Simulation summary

tetragonal Ta$_4$Nb$_5$ (No. 139), (100) surface plane, 14.7 Å film by HSE06 (remark: doubtful: it includes the strain energy of another functional's geometry) => γ$_{surf}$ 2.5 J m-2
Ni2AgIn (P-3m1), (10-10) surface, 5.8 Å film by HSE06 (remark: doubtful: it includes the strain energy of another functional's geometry) => γ$_{surf}$ 1.2 J m-2